Calculated properties

AgLi2F3 (P-3m1) by WC -> heat of formation -2.4 eV/atom
AtBr2F (Cmc2_1) by r2SCAN+D3(BJ) -> volumetric mass density 5.549 g/cm^3, mean distance to the closest neighbouring atom 2.393 Å, unit-cell parameter a 6.448 Å, cell parameter along the b axis 9.611 Å, c-axis lattice parameter 7.509 Å, mean distance between the F site and its first-shell neighbors 2.066 Å